According to r2SCAN+rVV10, C<sub>5</sub>H<sub>6</sub>N<sub>3</sub>Br (#2) has a bandgap pressure coefficient α<sub>P</sub> of -157 meV/GPa, a calculated bandgap volume deformation potential α<sub>V</sub> of 1.52 eV, a calculated slope of the minimum direct gap vs. ln(V/V<sub>0</sub>) of 1.11 eV and a B of 9.7 GPa.
According to r2SCAN+rVV10, K<sub>3</sub>FeSe<sub>3</sub> (#14) has a bandgap pressure coefficient α<sub>P</sub> of -27.0 meV/GPa, a calculated bandgap volume deformation potential α<sub>V</sub> of 0.54 eV, a calculated slope of the minimum direct gap vs. ln(V/V<sub>0</sub>) of 0.48 eV, a log-log slope of magnetic moment versus volume of 0.11 and a B of 19.8 GPa.
According to r2SCAN+rVV10, BaCa<sub>2</sub>BiAs (#99) has a bandgap pressure coefficient α<sub>P</sub> of 76.8 meV/GPa, a calculated bandgap volume deformation potential α<sub>V</sub> of -1.97 eV, a calculated slope of the minimum direct gap vs. ln(V/V<sub>0</sub>) of -1.53 eV and a B of 25.7 GPa.
According to r2SCAN+rVV10, ZnN<sub>2</sub>H<sub>4</sub>Te (#4) has a bandgap pressure coefficient α<sub>P</sub> of 151 meV/GPa, a calculated bandgap volume deformation potential α<sub>V</sub> of -3.35 eV, a calculated slope of the minimum direct gap vs. ln(V/V<sub>0</sub>) of -3.35 eV and a B of 22.2 GPa.
At the r2SCAN+rVV10 level, C<sub>24</sub>H<sub>16</sub>Cl<sub>2</sub>Cu<sub>2</sub>N<sub>2</sub>O<sub>2</sub> (#2) shows a bandgap pressure coefficient α<sub>P</sub> of 29.4 meV/GPa, a calculated bandgap volume deformation potential α<sub>V</sub> of -0.53 eV, a calculated slope of the minimum direct gap vs. ln(V/V<sub>0</sub>) of -0.23 eV and a B of 18.0 GPa.
According to r2SCAN meta-GGA, Nd<sub>3</sub>NiGaS<sub>7</sub> (#173) (remark: 4f levels left out; 4f moments left out) has a bandgap pressure coefficient α<sub>P</sub> of -24.3 meV/GPa, a calculated bandgap volume deformation potential α<sub>V</sub> of 1.53 eV, a calculated slope of the minimum direct gap vs. ln(V/V<sub>0</sub>) of 0.94 eV, a log-log slope of magnetic moment versus volume of 0.10 and a B of 63.0 GPa.
At the r2SCAN+rVV10 level, La<sub>5</sub>AgSe<sub>8</sub> (#82) shows a bandgap pressure coefficient α<sub>P</sub> of -16.4 meV/GPa, a calculated bandgap volume deformation potential α<sub>V</sub> of 1.08 eV, a calculated slope of the minimum direct gap vs. ln(V/V<sub>0</sub>) of 1.36 eV and a B of 65.4 GPa.
According to r2SCAN meta-GGA, Ca<sub>6</sub>MnN<sub>5</sub> (#193) has a bandgap pressure coefficient α<sub>P</sub> of 4.3 meV/GPa, a calculated bandgap volume deformation potential α<sub>V</sub> of -0.36 eV, a calculated slope of the minimum direct gap vs. ln(V/V<sub>0</sub>) of -0.36 eV, a log-log slope of magnetic moment versus volume of 0.36 and a B of 83.9 GPa.